Computed values

DFT-r2SCAN predicts that Na₅Tm₄Si₄O₁₆F (I-4) (remark: 4f levels left out) has an energy above the ground-state hull of 7 meV/atom and a crystal density of 5.62 g/cm^3.